Simulation summary

r2SCAN+U predicts that Cu5Fe2Cr3O10 (C2/m) has a formation energy of -1.55 eV per atom.

DFT-r2SCAN gives ScFeH7 (R3m) a formation energy of -0.22 eV per atom.

DFT-HSE06 predicts that B₂O₃ (I2₁3) has a formation energy of -2.48 eV per atom. Experimentally, B2O3 (phase not stated) has a formation enthalpy of -1273.5 kJ/mol (298.15 K).

DFT-PBE gives BaMnCrF₇ (Imma) a formation energy of -2.94 eV per atom.

DFT-r2SCAN predicts that ScNiSn (P6₃mc) has a formation energy of -0.63 eV per atom.

r2SCAN+rVV10 predicts that BiAsO4 (I41/amd) has a formation energy of -1.47 eV per atom. Experimentally, BiAsO4 (phase not stated) has a formation enthalpy of -795.21 kJ/mol (298.15 K).

DFT-r2SCAN gives TaNb2Os4Ir (Pmmm) a formation energy of -0.27 eV per atom.

DFT-PBE predicts that Ca₅Au₃ (I4/mcm) has a formation energy of -0.69 eV per atom.

DFT-r2SCAN predicts that InBF₄ (Pnma) has a formation energy of -2.73 eV per atom.

r2SCAN+D3 predicts that Ca(OH)₂ (Pca2₁) has a formation energy of -2.02 eV per atom. Experimentally, Ca(OH)2 (portlandite, P-3m1) has a formation enthalpy of -235.8 kcal/mol, or -2.045 eV/atom (298 K).

DFT-PBE gives SnC₂O₄ (C2/c) a formation energy of -1.19 eV per atom.

r2SCAN+U predicts that NaMoO₂ (P-1) has a formation energy of -1.78 eV per atom.

DFT-r2SCAN gives Ba₃Fe₂RuO₉ (R3m) a formation energy of -2.21 eV per atom.

DFT-r2SCAN gives Ca₂AgGa (Fm-3m) a formation energy of -0.38 eV per atom.

DFT-r2SCAN gives Cs₂NaLaSb₂ (P-4m2) a formation energy of -0.90 eV per atom.

DFT-r2SCAN predicts that K2BiTaO6 (Cmmm) has a formation energy of -2.06 eV per atom.